DFT results

Pt$_{2}$TiSe$_{6}$ (No. 164), at 2 GPa by rVV10 → lowest zone-centre optic mode frequency (negative when imaginary) 31.78 cm^-1
MoGaO$_{4}$F (No. 129), at 12 GPa by HSE06 hybrid DFT → lowest zone-centre optic mode frequency (negative when imaginary) -142.8 cm^-1
HgZn4Te5 (R3m), at 1 GPa by PET-OMat-S (machine-learned potential) → lowest zone-centre optic mode frequency (negative when imaginary) 20.94 cm^-1
InGaAlSb3 (C2221) by r2SCAN meta-GGA → lowest zone-centre optic mode frequency (negative when imaginary) 46.38 cm^-1, orientation-averaged phonon thermal conductivity at 300 K 14.79 W/(m·K), isotopically pure lattice thermal conductivity κ$_{pure}$ at 300 K, averaged over x, y and z 14.91 W/(m·K)
Y$_{4}$PNS$_{2}$ (No. 10) by DFT (PBEsol) → lowest zone-centre optic mode frequency (negative when imaginary) 99.20 cm^-1, electron-phonon mass enhancement parameter λ 0.340, mean free path of electrons at 300 K 8.023 nm
ZrLa$_{2}$SrO$_{6}$ (No. 148) by SevenNet-l3i5 (machine-learned potential) → lowest zone-centre optic mode frequency (negative when imaginary) 107.6 cm^-1
ordered Mo$_{0.25}$W$_{0.75}$N (No. 38) by DFT (PBEsol) → lowest zone-centre optic mode frequency (negative when imaginary) 92.08 cm^-1
In$_{2}$AuPd (No. 164) by HSE06 hybrid DFT → lowest zone-centre optic mode frequency (negative when imaginary) 87.79 cm^-1
ZnK₄Sb₂ (R3̄m, rhombohedral) by r2SCAN meta-GGA → lowest zone-centre optic mode frequency (negative when imaginary) 25.85 cm^-1, mean high-frequency relative permittivity 4.681, directionally averaged long-wavelength refractive index 2.163
ZnCaO$_{2}$ (No. 63) by DFT (PBEsol) → lowest zone-centre optic mode frequency (negative when imaginary) -60.30 cm^-1
Nb$_{4}$N$_{5}$ (No. 87), -0.75% uniaxial strain along [100] by DFT (PBEsol) → lowest zone-centre optic mode frequency (negative when imaginary) 142.3 cm^-1
Pb$_{3}$ZnS$_{3}$Se (No. 160) by PET-MAD-S 1.6 (machine-learned potential) → lowest zone-centre optic mode frequency (negative when imaginary) -34.33 cm^-1
Al$_{2}$GaScN$_{4}$ (No. 65), at 12 GPa by DFT (PBEsol) → lowest zone-centre optic mode frequency (negative when imaginary) 198.1 cm^-1, orientation-averaged phonon thermal conductivity at 300 K 24.59 W/(m·K), isotopically pure lattice thermal conductivity κ$_{pure}$ at 300 K, averaged over x, y and z 24.78 W/(m·K)
hexagonal BN, +1.5% uniaxial strain along [1-100] by r²SCAN+rVV10 → lowest zone-centre optic mode frequency (negative when imaginary) 51.39 cm^-1
Cs4ZnSb2 (R-3m), on the lattice of Fr4ZnSb2 by r2SCAN meta-GGA → lowest zone-centre optic mode frequency (negative when imaginary) 20.50 cm^-1
Cd$_{4}$RbP$_{2}$As (No. 166) by DFT (PBEsol) → lowest zone-centre optic mode frequency (negative when imaginary) 35.74 cm^-1